formula, symmetry, system, method, remark, result
amorphous InGaZnO4 quenched at 3 K/ps, -, "O atom (neighbours Ga at 1.83 Å (which has 4 O), Ga at 1.87 Å (5 O), In at 2.22 Å (5 O); 3.32 Å from the defect) at an O vacancy (charge 0; the missing O was bonded to 2 In and 1 Zn; nearest metals In at 1.8 Å, In at 1.9 Å, Zn at 2.0 Å, Ga at 3.0 Å and Zn at 3.4 Å)", HSE06 ΔSCF on r²SCAN geometries, not checked against measurements; a learned potential made the glass, "O 1s chemical shift in binding energy, referenced to the average of all O sites in the defect-free film -0.63 eV"
"indium zinc oxide (amorphous, 1 In per 2 Zn)", -, "O atom (of a hydroxyl; neighbours Zn at 2.02 Å (which has 4 O), In at 2.16 Å (5 O), In at 2.34 Å (6 O); H at 1.010 Å; 1.01 Å from the defect) at interstitial H (charge +1; as a hydroxyl; nearest metals Zn at 2.4 Å, Zn at 2.6 Å, Zn at 2.6 Å, In at 2.7 Å and In at 2.8 Å)", HSE06 ΔSCF on r²SCAN geometries, "a learned potential made the glass; without the cell's charged background, about 0.2 eV higher per unit of positive charge", "O 1s chemical shift in binding energy, referenced to the average of all O sites in the defect-free film 1.54 eV"
amorphous Al2O3/amorphous In3GaZn2O8 heterostructure, -, "O atom (bonded to 1 H at 0.98 Å, 1 Zn at 2.13 Å and 2 In at 2.20 to 2.32 Å; bonded to the added H; 7.3 Å into the amorphous In3GaZn2O8 from the interface) at an O vacancy with added 2 H (charge +4; 5.7 Å into the amorphous In3GaZn2O8 from the interface) in a stack", HSE06 ΔSCF, atoms' shifts narrowly missed their lab check; one small model of the interface; includes a wider rearrangement of the stack; the passivant doesn't stay bonded at the defect; the defect has rebonded away from its first site, O 1s core-level shift with respect to the mean binding energy in the interior of a-In3GaZn2O8 without the defect 2.13 eV
α-quartz SiO2, P3221, "Al on Si's site next to a vacancy of O, charge +1, atom: O with 1 Si at 1.61 Å and 1 Al at 1.68 Å, 1.7 Å from the defect", HSE06 ΔSCF on r²SCAN geometries, such values missed their lab check; an unsure alignment, O 1s BE shift vs. pristine crystal -0.01 eV
zincite (zinc oxide), -, "As dopant on a Zn site (As_Zn), charge +3, atom: O with 1 As at 1.72 Å and 3 Zn at 2.21 to 2.24 Å, 1.7 Å from the defect", HSE06 ΔSCF on r²SCAN geometries, such values missed their lab check, O 1s BE shift vs. pristine crystal 3.28 eV
clean Ru(0001) surface, -, "O atom (in MoO2; bonded to Mo) of the adsorbed product of the step MoO2Cl* → MoO2* + Cl* (earlier: MoO2Cl2 dissociates at its bond to Cl), θ = 0.99 nm⁻²", RPBE ΔSCF on r²SCAN+rVV10 geometries, not checked against measurements; the product may have lower forms, "O 1s BE shift (after adding the work function of the surface without adsorbates, reference: O attached to Mo in MoO2Cl2 vapor) -4.40 eV"
amorphous In2O3, -, "O atom (neighbours In at 2.09 Å (which has 6 O), In at 2.15 Å (5 O), In at 2.17 Å (5 O), In at 2.22 Å (6 O)), no defects, quench #4", LAK ΔSCF on r²SCAN geometries, not checked against measurements; a learned potential made the glass, "O 1s chemical shift in binding energy, referenced to the average of all O sites in the defect-free film 0.06 eV"
amorphous In-Ga oxide (In:Ga = 1:5), -, "O atom (neighbours Ga at 1.83 Å (which has 4 O), Ga at 1.90 Å (4 O), Ga at 2.01 Å (4 O); 2.27 Å from the defect) at an O vacancy holding one H (charge +1; as H on metal; the missing O was bonded to 3 Ga; nearest metals Ga at 1.8 Å, Ga at 1.8 Å, Ga at 2.2 Å, Ga at 3.5 Å and Ga at 3.9 Å)", LAK ΔSCF on r²SCAN geometries, "not checked against measurements; a learned potential made the glass; without the cell's charged background, about 0.2 eV higher per unit of positive charge", "O 1s chemical shift in binding energy, referenced to the average of all O sites in the defect-free film 0.43 eV"
(001)-oriented monoclinic HfO2 on amorphous SiO2, -, O atom (bonded to 2 Hf at 2.03 to 2.07 Å and 1 La at 2.27 Å; bonded to the added La; 2.0 Å into the monoclinic HfO2 from the interface) at an O vacancy with 2 La in place of 2 Hf beside it (charge -2; 1.0 Å into the monoclinic HfO2 from the interface) in a stack, HSE06 ΔSCF, atoms' shifts narrowly missed their lab check; one small model of the interface; includes a wider rearrangement of the stack, O 1s core-level shift (CLS) referenced to the same atom in the defect-free cell -0.67 eV
amorphous InGaZnO_x (In/Ga/Zn molar ratio 1/1/2), -, "O atom (neighbours Zn at 1.94 Å (which has 4 O), Zn at 2.02 Å (4 O), Zn at 2.05 Å (4 O), In at 2.14 Å (6 O)), no defects, quench #4", r²SCAN ΔSCF, not checked against measurements; a learned potential made the glass, "O 1s chemical shift in binding energy, referenced to the average of all O sites in the defect-free film -0.32 eV"
SiO2/4H-SiC(11-20) interface, -, O atom (bonded to 2 Si at 1.61 Å with an angle of 144°; 4.6 Å from the defect's centre; 4.7 Å into the amorphous SiO2 from the interface) at an O vacancy (charge 0; 4.0 Å into the amorphous SiO2 from the interface) in a stack, r²SCAN ΔSCF on HSE06 geometries, atoms' shifts narrowly missed their lab check; one small model of the interface, O 1s core-level shift (CLS) referenced to the same atom in the defect-free cell -0.02 eV
SiO2 on Si3N4, -, O atom (bonded to 2 Si at 1.59 to 1.61 Å with an angle of 134°; 4.1 Å from the defect's centre; 0.7 Å into the amorphous SiO2 from the interface) at an O vacancy (charge 0; 2.7 Å into the amorphous SiO2 from the interface) in a stack, r²SCAN ΔSCF on HSE06 geometries, atoms' shifts narrowly missed their lab check; one small model of the interface, O 1s core-level shift with respect to the mean binding energy in the interior of a-SiO2 without the defect -0.40 eV
m-HfO2(001) between two TaN(001) contacts, -, O atom (bonded to 3 Hf at 1.96 to 2.22 Å; 3.6 Å into the monoclinic HfO2(001) from the electrode's outer plane) in a stack, LAK ΔSCF on r²SCAN geometries, "atoms' shifts narrowly missed their lab check; one small model of the interface; the stack has a lower, rebuilt form; the shift's zero is unsure by a few tenths of an eV", O 1s CLS vs. mean BE in m-HfO2(001) at 3–5.5 Å from the metal 0.33 eV
ordered Hf0.5Zr0.5O2, #7, "defect pair of an O monovacancy and a F dopant on an O site (V_O–F_O), polar orthorhombic phase, Hf and Zr in alternate (001) planes, charge -3, on the O site with 2 Hf at 2.04 to 2.13 Å and 1 Zr at 2.17 Å and the O site with 2 Zr at 2.04 to 2.16 Å and 1 Hf at 2.13 Å, atom: O with 2 Hf at 2.06 to 2.17 Å and 2 Zr at 2.16 to 2.77 Å, 5.4 Å from the defect", PBEsol ΔSCF on r²SCAN geometries, such values missed their lab check, O 1s core-level shift relative to the same site in the perfect crystal -0.85 eV; O 1s core-level shift with respect to the site-averaged pristine bulk value -0.63 eV
(010)-oriented monoclinic HfO2 between (110)-oriented tungsten electrodes with an additional 5.6 oxygen atoms per square nanometre, -, "O atom (bonded to 1 Al at 1.87 Å, 2 Hf at 2.06 to 2.15 Å and 1 W at 2.59 Å; bonded to the added Al; 1.7 Å into the monoclinic HfO2(010) from the electrode's outer plane) at Al on W's site (in the electrode's outer plane) in a stack", PBEsol ΔSCF on r²SCAN geometries, atoms' shifts narrowly missed their lab check; one small model of the interface; the shift's zero is unsure by a few tenths of an eV, "O 1s BE shift (zero at the mean line of defect-free monoclinic HfO2(010), 3–5.5 Å from the metal) -0.22 eV; frozen-orbital (initial-state) contribution to the O 1s BE shift relative to the mean line of defect-free monoclinic HfO2(010) at 3–5.5 Å from the metal 0.21 eV; O 1s ΔBE, final-state part (ref. mean line 3–5.5 Å from the metal in defect-free m-HfO2(010)) -0.43 eV"
Mo(110) with half a monolayer of O adsorbed at three-fold hollows in a (2×1) pattern, -, "O atom (in C4H10AlO; bonded to C and Al, and to Mo of the surface) of reacted AlMe2(OiPr) (split into C4H10AlO (on Mo and O) and CH3 (on Mo)), θ = 0.89 nm⁻²", r²SCAN ΔSCF on r²SCAN+rVV10 geometries, not checked against measurements; other products may be lower, "core-level O 1s binding-energy shift (relative to O bonded to C and Al in gaseous AlMe2(OiPr), after adding the adsorbate-free surface's work function) -0.01 eV; initial-state part of the O 1s shift (relative to O bonded to C and Al in gaseous AlMe2(OiPr), after adding the adsorbate-free surface's work function) 2.42 eV; final-state (screening) part of the O 1s shift (relative to O bonded to C and Al in gaseous AlMe2(OiPr), after adding the adsorbate-free surface's work function) -2.43 eV"